DFT results

Formula, Case, Functional, ⟨r(Pt–N_ring)⟩ [angstrom], Average Pt–Ow bond distance [angstrom], Number of H-bonds donated by the solute to the outer waters, Number of HOH···solute hydrogen bonds from the outer waters
aqueous [Pt(C3H4N2)2(H2O)2]²⁺ ion, "square planar, singlet, ligand bound by 2 ring N, protonated at ring N ×2; ligand, in any protonation state: imidazole", B3LYP-D4/C-PCM with 12 explicit outer waters, 1.996, 2.075, 6, 1